DFT results

With rev-vdW-DF2 on r2SCAN+rVV10 geometries, we obtain for one He atom on free-standing monolayer h-BN with a triangular nine-atom hole (six B and three N) whose 9 rim atoms each carry one H (remark: r2SCAN+rVV10 missed its lab check on the few such cases measured; partly strain, at r2SCAN+rVV10's lattice constant) a translocation barrier measured from the physisorption minimum of 0.020 eV.

Calculations on one Ne atom on free-standing graphene with a ten-atom hole (two fused rings) whose 8 rim atoms each carry one H with RPBE-D3(0) on r2SCAN+rVV10 geometries (remark: r2SCAN+rVV10 missed its lab check on the few such cases measured; partly strain, at r2SCAN+rVV10's lattice constant) yield a translocation barrier measured from the physisorption minimum of 0.008 eV.

With rev-vdW-DF2 on r2SCAN+rVV10 geometries, we obtain for a lone HF molecule on substrate-free graphene with a C6 ring vacancy whose 6 perimeter carbon sites are occupied by nitrogen (remark: r2SCAN+rVV10 missed its lab check on the few such cases measured; partly strain, at r2SCAN+rVV10's lattice constant) a translocation barrier measured from the physisorption minimum of 0.44 eV.

With RPBE-D3(0) on r2SCAN+rVV10 geometries, we obtain for one NH3 molecule on free-standing monolayer h-BN with a triangular nine-atom hole (six B and three N) whose 9 rim atoms each carry one H (remark: r2SCAN+rVV10 missed its lab check on the few such cases measured; partly strain, at r2SCAN+rVV10's lattice constant) a translocation barrier measured from the physisorption minimum of 0.182 eV.